Computed values

- Sr2Ni2Ir in C2/c, 193Ir Mössbauer spectrum: DFT-r2SCAN Ir quadrupole splitting -1.28 mm/s, principal EFG component V_zz at the Ir site -8.09 ×10²¹ V/m², (V_xx − V_yy)/V_zz at the Ir site 0.41
- Zn2AuCu in #119, 197Au Mössbauer spectroscopy: DFT-r2SCAN Au quadrupole splitting -1.50 mm/s, principal EFG component V_zz at the Au site -14.1 ×10²¹ V/m², (V_xx − V_yy)/V_zz at the Au site 0.00
- Ga8Pd2Ir in #12, 193Ir Mössbauer spectroscopy: DFT-r2SCAN Ir quadrupole splitting 0.66 mm/s, principal EFG component V_zz at the Ir site 3.98 ×10²¹ V/m², (V_xx − V_yy)/V_zz at the Ir site 0.65
- Mg6AuIn in P-6m2, 197Au Mössbauer spectrum: DFT-r2SCAN Au quadrupole splitting -0.44 mm/s, principal EFG component V_zz at the Au site -4.13 ×10²¹ V/m², (V_xx − V_yy)/V_zz at the Au site 0.00
- Au4BiSb in Amm2, 197Au Mössbauer spectrum: DFT-r2SCAN Au quadrupole splitting 1.28 mm/s, principal EFG component V_zz at the Au site 11.9 ×10²¹ V/m², (V_xx − V_yy)/V_zz at the Au site 0.35
- IrSr2Si in #38, 193Ir Mössbauer spectroscopy: DFT-r2SCAN Ir quadrupole splitting -2.91 mm/s, principal EFG component V_zz at the Ir site -18.8 ×10²¹ V/m², (V_xx − V_yy)/V_zz at the Ir site 0.14
- Ga2IrSr8 in #12, 193Ir Mössbauer spectroscopy: DFT-r2SCAN Ir quadrupole splitting -0.91 mm/s, principal EFG component V_zz at the Ir site -5.68 ×10²¹ V/m², (V_xx − V_yy)/V_zz at the Ir site 0.46
- C10H18AuClCuN4O4 in #20, 197Au Mössbauer spectroscopy: r2SCAN+rVV10 Au quadrupole splitting -10.10 mm/s, principal EFG component V_zz at the Au site -95.2 ×10²¹ V/m², (V_xx − V_yy)/V_zz at the Au site 0.03